Simulation summary

Within r2SCAN, ScFeC2 (P4/nmm) is found to have a rms displacement along one axis at 298 K (Sc) of 0.064 Å, a rms displacement along one axis at 298 K (Fe) of 0.066 Å and a rms displacement along one axis at 298 K (C) of 0.073 Å.

SrCa3F8 (Pm-3m) was studied in r2SCAN, where its rms displacement along one axis at 298 K (Sr) equals 0.077 Å, its rms displacement along one axis at 298 K (Ca) equals 0.082 Å and its rms displacement along one axis at 298 K (F) equals 0.097 Å.

CaMnGe (P4/nmm) was studied in r2SCAN, where its rms displacement along one axis at 298 K (Ca) equals 0.094 Å, its rms displacement along one axis at 298 K (Mn) equals 0.087 Å and its rms displacement along one axis at 298 K (Ge) equals 0.085 Å.

Within r2SCAN, Ca2ZrS4 (Pbam) is found to have a rms displacement along one axis at 298 K (Ca) of 0.111 Å, a rms displacement along one axis at 298 K (Zr) of 0.105 Å and a rms displacement along one axis at 298 K (S) of 0.093 Å.

Hg2As3Br (C2/c) was studied in r2SCAN+rVV10, where its rms displacement along one axis at 298 K (Hg) equals 0.142 Å, its rms displacement along one axis at 298 K (As) equals 0.107 Å and its rms displacement along one axis at 298 K (Br) equals 0.146 Å.

Within r2SCAN+U, Sr3Mn2O6 (I4/mmm) is found to have a rms displacement along one axis at 298 K (Sr) of 0.074 Å, a rms displacement along one axis at 298 K (Mn) of 0.058 Å and a rms displacement along one axis at 298 K (O) of 0.084 Å.

Within r2SCAN, O3-type NaCrS2 is found to have a rms displacement along one axis at 298 K (Na) of 0.117 Å, a rms displacement along one axis at 298 K (Cr) of 0.074 Å and a rms displacement along one axis at 298 K (S) of 0.081 Å.

Nb3AsTe3 (P63/m) was studied in r2SCAN, where its rms displacement along one axis at 298 K (Nb) equals 0.072 Å, its rms displacement along one axis at 298 K (As) equals 0.067 Å and its rms displacement along one axis at 298 K (Te) equals 0.077 Å.

Within r2SCAN+U, GaCrMoO6 (P42nm) is found to have a rms displacement along one axis at 298 K (Ga) of 0.067 Å, a rms displacement along one axis at 298 K (Cr) of 0.056 Å, a rms displacement along one axis at 298 K (Mo) of 0.057 Å and a rms displacement along one axis at 298 K (O) of 0.070 Å.

orthorhombic CuTa2O6 (Pmmm) was studied in r2SCAN, where its rms displacement along one axis at 298 K (Cu) equals 0.069 Å, its rms displacement along one axis at 298 K (Ta) equals 0.064 Å and its rms displacement along one axis at 298 K (O) equals 0.076 Å.

Rb2LiCrI6 (C2/m) was studied in r2SCAN+U+rVV10, where its rms displacement along one axis at 298 K (Rb) equals 0.227 Å, its rms displacement along one axis at 298 K (Li) equals 0.204 Å, its rms displacement along one axis at 298 K (Cr) equals 0.138 Å and its rms displacement along one axis at 298 K (I) equals 0.175 Å.

Within r2SCAN+U, Sr6Mn5O15 (R32) is found to have a rms displacement along one axis at 298 K (Sr) of 0.089 Å, a rms displacement along one axis at 298 K (Mn) of 0.069 Å and a rms displacement along one axis at 298 K (O) of 0.093 Å.